{"formula": "clean anatase TiO2(101)", "case": "surface O atom (bonded to 3 Ti, and to Al of the adsorbate; 1.2 Å below the adsorbate-free surface's top heavy atom) beside the adsorbed product of the step AlMe2* → AlMe* + Me* (earlier: AlMe3 monomer dissociates at its bond to Me), coverage 0.86 per nm²", "xc": "PBEsol ΔSCF on r2SCAN+rVV10 geometries", "remark": "its lab check passed, but had no case like this; the product may have lower forms", "O 1s binding energy (referenced to the vacuum level of the adsorbate-free surface, calibrated to one measured line) [eV]": 536.26, "XPS chemical shift of O 1s from the substrate component [eV]": 0.59}
{"formula": "hydroxylated monoclinic ZrO2(-111), with 4.5 bridging OH per nm²", "case": "surface O atom (bonded to H and Zr; accepting an H bond from O; 0.3 Å above the adsorbate-free surface's top heavy atom) beside intact adsorbed H2O, coverage 0.75 per nm²", "xc": "r2SCAN ΔSCF on r2SCAN+rVV10 geometries", "remark": "its lab check passed, but had no case like this; a bond of the surface opens", "O 1s binding energy (referenced to the vacuum level of the adsorbate-free surface, calibrated to one measured line) [eV]": 535.93, "XPS chemical shift of O 1s from the substrate component [eV]": 1.27, "initial-state contribution to the O 1s core-level shift relative to the substrate peak [eV]": 0.08, "ΔBE_final(O 1s) vs. substrate peak [eV]": 1.19}
{"formula": "hydroxyl-terminated α-Al2O3(0001) at a bridging OH coverage of 15.3 nm⁻²", "case": "O atom (in a molecule with no bond to the surface; bonded to C; accepting 2 H bonds from O) of intact adsorbed tBuCOOH, coverage 0.73 per nm²", "xc": "r2SCAN ΔSCF on r2SCAN+rVV10 geometries", "O 1s binding energy (referenced to the vacuum level of the adsorbate-free surface, calibrated to one measured line) [eV]": 536.38, "XPS chemical shift of O 1s from the substrate component [eV]": 2.14, "initial-state contribution to the O 1s core-level shift relative to the substrate peak [eV]": 1.55, "ΔBE_final(O 1s) vs. substrate peak [eV]": 0.59}
{"formula": "bare monoclinic HfO2(001)", "case": "surface O atom (bonded to 2 Hf, and to Si of the adsorbate; level with the adsorbate-free surface's top heavy atom) beside intact adsorbed SiH4, coverage 0.95 per nm²", "xc": "r2SCAN ΔSCF on r2SCAN+rVV10 geometries", "remark": "its lab check passed, but had no case like this; the surface is metastable, as it has a lower form; at best metastable, as a reacted form is lower; a bond of the surface opens", "O 1s binding energy (referenced to the vacuum level of the adsorbate-free surface, calibrated to one measured line) [eV]": 536.83, "XPS chemical shift of O 1s from the substrate component [eV]": 0.78, "initial-state contribution to the O 1s core-level shift relative to the substrate peak [eV]": 0.34, "ΔBE_final(O 1s) vs. substrate peak [eV]": 0.44}
{"formula": "hydroxylated wurtzite ZnO(0001), with 5.6 bridging OH per nm²", "case": "surface O atom (bonded to H and 2 Zn; donating an H bond to O; 0.2 Å above the adsorbate-free surface's top heavy atom) beside intact adsorbed H2S, coverage 0.92 per nm²", "xc": "r2SCAN ΔSCF on r2SCAN+rVV10 geometries", "remark": "its lab check passed, but had no case like this; the slab has an unscreened polarization field; the slab's own field lowers the top's lines by roughly 0.2 eV against the substrate's; at best metastable, as a reacted form is lower; a bond of the surface opens", "O 1s binding energy (referenced to the vacuum level of the adsorbate-free surface, calibrated to one measured line) [eV]": 533.44, "XPS chemical shift of O 1s from the substrate component [eV]": 0.16, "initial-state contribution to the O 1s core-level shift relative to the substrate peak [eV]": -0.65}
{"formula": "bare (111) surface of cubic bixbyite Y2O3", "case": "O atom (bonded to C, and to Y of the surface) of intact adsorbed HCOOH, coverage 0.52 per nm²", "xc": "PBEsol ΔSCF on r2SCAN+rVV10 geometries", "remark": "its lab check passed, but had no case like this; at best metastable, as a reacted form is lower", "O 1s binding energy (referenced to the vacuum level of the adsorbate-free surface, calibrated to one measured line) [eV]": 535.45, "XPS chemical shift of O 1s from the substrate component [eV]": 1.40}
{"formula": "pristine (010) facet of β-phase Ga2O3", "case": "surface O atom (bonded to Ga, and to Hf of the adsorbate; 1.1 Å above the adsorbate-free surface's top heavy atom) beside reacted HfCl4 (split into Cl3Hf (on Ga and O) and Cl (on Ga)), coverage 0.73 per nm²", "xc": "r2SCAN ΔSCF on r2SCAN+rVV10 geometries", "remark": "its lab check passed, but had no case like this; the surface is metastable, as it has a lower form; other products may be lower", "O 1s binding energy (referenced to the vacuum level of the adsorbate-free surface, calibrated to one measured line) [eV]": 535.62, "XPS chemical shift of O 1s from the substrate component [eV]": -0.72, "initial-state contribution to the O 1s core-level shift relative to the substrate peak [eV]": -0.61, "ΔBE_final(O 1s) vs. substrate peak [eV]": -0.11}
{"formula": "bare zinc-blende ZnS(110)", "case": "O atom (bonded to S and Zn of the surface; O-surface S 1.65 Å, O-surface Zn 1.99 Å) of reacted O3 (split into 3 × O (on S and Zn)), coverage 0.82 per nm²", "xc": "HSE06 ΔSCF on r2SCAN+rVV10 geometries", "remark": "its lab check passed, but had no case like this; other products may be lower", "O 1s binding energy (referenced to the vacuum level of the adsorbate-free surface, calibrated to one measured line) [eV]": 536.48}
{"formula": "(101) face of alpha-cristobalite SiO2 carrying 4.9 hydroxyls per square nanometre as single silanols", "case": "surface O atom (bonded to Si, and to V of the adsorbate; 0.4 Å below the adsorbate-free surface's top heavy atom) beside the adsorbed product of the step O-VO(OiPr)2* + H → O-VO(OiPr)(OCMe2)* + H2 (earlier: VO(OiPr)3 binds at O-H and loses OiPr as iPrOH), coverage 0.61 per nm²", "xc": "HSE06 ΔSCF on r2SCAN+rVV10 geometries", "remark": "its lab check passed, but had no case like this; the product may have lower forms", "O 1s binding energy (referenced to the vacuum level of the adsorbate-free surface, calibrated to one measured line) [eV]": 536.06, "XPS chemical shift of O 1s from the substrate component [eV]": -1.89}
{"formula": "bare Si0.5Ge0.5(100) slab with surface dimers buckled in a p(2 × 2) pattern", "case": "O atom (bonded to C) of intact adsorbed CO, coverage 0.82 per nm²", "xc": "HSE06 ΔSCF on r2SCAN+rVV10 geometries", "remark": "one random arrangement of the alloy; less sure, as electrons probably drifted into a level that the hole pulls down", "O 1s binding energy (referenced to the vacuum level of the adsorbate-free surface, calibrated to one measured line) [eV]": 538.41}
{"formula": "bare TiSi2 (001) substrate (C54 phase)", "case": "O atom (bonded to Si and Ti of the surface) of reacted SOCl2 (split into S (on Si and Ti), O (on Si and Ti) and 2 × Cl (on Ti)), coverage 0.64 per nm²", "xc": "PBEsol ΔSCF on r2SCAN+rVV10 geometries", "remark": "its lab check passed, but had no case like this; the thin slab distorts; the surface is metastable, as it has a lower form; other products may be lower", "O 1s core-level binding energy relative to EF (calibrated against one experimental peak) [eV]": 529.96}
{"formula": "Ru(0001), with a quarter layer of O in hcp hollows (2×2)", "case": "surface O atom (bonded to 3 Ru, and to Hf of the adsorbate; 0.1 Å above the adsorbate-free surface's top heavy atom) beside intact adsorbed Hf(NEt2)4, coverage 0.57 per nm²", "xc": "PBEsol ΔSCF on r2SCAN+rVV10 geometries", "remark": "its lab check passed, but had no case like this", "O 1s core-level binding energy relative to EF (calibrated against one experimental peak) [eV]": 530.72}
{"formula": "(111) facet of MgO, hydroxylated to 13.1 bridging OH per nm²", "case": "surface O atom (bonded to H and Mg, and to Si of the adsorbate; donating an H bond to O; 0.7 Å above the adsorbate-free surface's top heavy atom) beside intact adsorbed SiH2Cl2, coverage 1.09 per nm²", "xc": "r2SCAN ΔSCF on r2SCAN+rVV10 geometries", "remark": "its lab check passed, but had no case like this; at best metastable, as a reacted form is lower; a bond of the surface opens", "O 1s binding energy (referenced to the vacuum level of the adsorbate-free surface, calibrated to one measured line) [eV]": 535.46, "XPS chemical shift of O 1s from the substrate component [eV]": 3.23, "initial-state contribution to the O 1s core-level shift relative to the substrate peak [eV]": 2.85, "ΔBE_final(O 1s) vs. substrate peak [eV]": 0.38}
{"formula": "GaN(10-10) with one NH2 on each surface Ga atom and one H on each surface N atom", "case": "O atom (in C5H7O2, which has no bond to the surface; bonded to C; accepting 3 H bonds from N; one of 2 alike) of reacted acetylacetone (enol) (split into C5H7O2 (with no bond to the surface) and H (on N)), coverage 1.01 per nm²", "xc": "PBEsol ΔSCF on r2SCAN+rVV10 geometries", "remark": "its lab check passed, but had no case like this; other products may be lower", "O 1s binding energy (referenced to the vacuum level of the adsorbate-free surface, calibrated to one measured line) [eV]": 534.99}
{"formula": "(0001) face of beta-Si3N4 bearing 6.0 NH2 and 6.0 NH species per square nanometre", "case": "O atom (in a molecule with no bond to the surface; bonded to H and O; donating an H bond to N; one of 2 alike) of intact adsorbed H2O2, coverage 0.67 per nm²", "xc": "r2SCAN ΔSCF on r2SCAN+rVV10 geometries", "remark": "its lab check passed, but had no case like this; less sure, as electrons probably drifted into a level that the hole pulls down", "O 1s binding energy (referenced to the vacuum level of the adsorbate-free surface, calibrated to one measured line) [eV]": 536.74}
{"formula": "Pt(111)-(2×2) with 0.25 ML of O in fcc sites", "case": "surface O atom (bonded to H and Pt; 0.9 Å above the adsorbate-free surface's top heavy atom) beside the adsorbed product of the step Pt(MeCp)Me3 → C9H15Pt* + H* (Pt(MeCp)Me3 dissociates at a C-H bond of the ring's methyl), coverage 0.94 per nm²", "xc": "RPBE ΔSCF on r2SCAN+rVV10 geometries", "remark": "its lab check passed, but had no case like this; the program warned about the relaxation's electronic state; the product may have lower forms", "O 1s core-level binding energy relative to EF (calibrated against one experimental peak) [eV]": 529.62}
{"formula": "bare Ni(111)", "case": "O atom (in CO; bonded to C) of reacted Mo(CO)6 (split into C5MoO5 (on Ni) and CO (on Ni)), coverage 1.20 per nm²", "xc": "r2SCAN ΔSCF on r2SCAN+rVV10 geometries", "remark": "its lab check passed, but had no case like this; other products may be lower", "O 1s core-level binding energy relative to EF (calibrated against one experimental peak) [eV]": 530.71}
{"formula": "clean (111) surface of rhodium", "case": "O atom (bonded to C; O-C 1.15 Å; one of 2 alike) of intact adsorbed dicobalt hexacarbonyl tert-butylacetylene, coverage 1.01 per nm²", "xc": "RPBE ΔSCF on r2SCAN+rVV10 geometries", "remark": "its lab check passed, but had no case like this; partly dissociated, with a bond stretched by over 18%; at best metastable, as a reacted form is lower; a charge-transfer final state, so the main line may lie higher", "O 1s core-level binding energy relative to EF (calibrated against one experimental peak) [eV]": 532.07}
{"formula": "rutile SnO2(110) hydroxylated to 4.7 terminal OH and 4.7 bridging OH per nm²", "case": "surface O atom (bonded to H and Sn, and to In of the adsorbate; donating an H bond to O; 0.1 Å above the adsorbate-free surface's top heavy atom) beside the adsorbed product of the step O-InMe2* + H2O → O-InMe(OH)* + CH4 (earlier: InMe3 binds at O-H and loses Me as CH4), coverage 0.78 per nm²", "xc": "PBEsol ΔSCF on r2SCAN+rVV10 geometries", "remark": "its lab check passed, but had no case like this; the product may have lower forms", "O 1s binding energy (referenced to the vacuum level of the adsorbate-free surface, calibrated to one measured line) [eV]": 537.27, "XPS chemical shift of O 1s from the substrate component [eV]": 1.33}
{"formula": "Si(100)-(2×1), with one H on each dimer atom", "case": "O atom (in C2HCoO2; bonded to C; one of 2 alike) of the adsorbed product of the step Si-H* + CoCp(CO)2 → Si-Co(CO)2* + CpH, coverage 0.85 per nm²", "xc": "PBEsol ΔSCF on r2SCAN+rVV10 geometries", "remark": "its lab check passed, but had no case like this; the product may have lower forms", "O 1s binding energy (referenced to the vacuum level of the adsorbate-free surface, calibrated to one measured line) [eV]": 537.23}
{"formula": "hydroxyl-covered hexagonal La2O3(0001) bearing 10.0 OH groups per square nanometer", "case": "surface O atom (bonded to 3 La, and to Si of the adsorbate; 0.1 Å below the adsorbate-free surface's top heavy atom) beside reacted SiMe3Cl (split into C3H9Si (on O) and Cl (on La)), coverage 0.83 per nm²", "xc": "HSE06 ΔSCF on r2SCAN+rVV10 geometries", "remark": "its lab check passed, but had no case like this; one of several forms of this termination; the surface is metastable, as it has a lower form; other products may be lower; a little less sure, as it converged slowly", "O 1s binding energy (referenced to the vacuum level of the adsorbate-free surface, calibrated to one measured line) [eV]": 533.72}
{"formula": "Ir(111)-(2×2) with 0.25 ML of O in fcc sites", "case": "O atom (bonded to C, and to Ir of the surface) of intact adsorbed EtCOOH, coverage 0.98 per nm²", "xc": "r2SCAN ΔSCF on r2SCAN+rVV10 geometries", "remark": "its lab check passed, but had no case like this; at best metastable, as a reacted form is lower", "O 1s core-level binding energy relative to EF (calibrated against one experimental peak) [eV]": 532.02}
{"formula": "a-InGaZnO4 functionalized with OH at 6.9 groups/nm²", "case": "O atom (in C2H7GaNO; bonded to H and Ga; accepting an H bond from O) of the adsorbed product of the step O-Ga(NMe2)2* + H2O → O-Ga(NMe2)(OH)* + HNMe2 (earlier: Ga(NMe2)3 monomer binds at O-H and loses NMe2 as HNMe2), coverage 0.86 per nm²", "xc": "PBEsol ΔSCF on r2SCAN+rVV10 geometries", "remark": "its lab check passed, but had no case like this; one small patch, and a learned potential made the glass; the surface is metastable, as it has a lower form; the product may have lower forms", "O 1s binding energy (referenced to the vacuum level of the adsorbate-free surface, calibrated to one measured line) [eV]": 536.80, "XPS chemical shift of O 1s from the substrate component [eV]": 2.16}
{"formula": "amorphous Ta2O5 with 4.7 OH per nm²", "case": "surface O atom (bonded to 2 Ta; 2.0 Å below the adsorbate-free surface's top heavy atom) beside the adsorbed product of the step O-Zr(C5H5)(NMe2)2* + H2O → O-Zr(C5H5)(NMe2)(OH)* + HNMe2 (earlier: ZrCp(NMe2)3 binds at O-H and loses NMe2 as HNMe2), coverage 0.79 per nm²", "xc": "r2SCAN ΔSCF on r2SCAN+rVV10 geometries", "remark": "its lab check passed, but had no case like this; one small patch, and a learned potential made the glass; the surface is metastable, as it has a lower form; the product may have lower forms", "O 1s binding energy (referenced to the vacuum level of the adsorbate-free surface, calibrated to one measured line) [eV]": 534.66, "XPS chemical shift of O 1s from the substrate component [eV]": -0.57, "initial-state contribution to the O 1s core-level shift relative to the substrate peak [eV]": -0.57, "ΔBE_final(O 1s) vs. substrate peak [eV]": 0.00}